DFT results

At the TASK level, a Ga dangling bond back-bonded to three N atoms near the interface of Si₃N₄ on the polar faces of Al₀.₂₅Ga₀.₇₅N (in Al₀.₂₅Ga₀.₇₅N, 0.6 Å from the metal-polar Al₀.₂₅Ga₀.₇₅N(0001)/Si₃N₄ interface (no. 1)) (remark: one site in one model; the defect moves or rebonds away from this site; the same calculation in HSE06 failed its lab check on Si and SiC) shows a transition level above valence band of Al0.25Ga0.75N (+1/-1) of 2.21 eV.
According to r²SCAN, oxygen vacancy (V_O) in the vicinity of the Al₂O₃/Al₀.₂₅Ga₀.₇₅N(0001) interface (a-Al₂O₃/Al₀.₂₅Ga₀.₇₅N(0001̄) N-face, interface 2, 2.9 Å into the a-Al₂O₃, site bonded to 3 Al) (remark: one site in one model; a metastable level in HSE06; includes a wider rearrangement of the stack; a lower structure may be missing; the same calculation in HSE06 missed its lab check) has a transition level above valence band of Al0.25Ga0.75N (+2/+1) of 1.60 eV.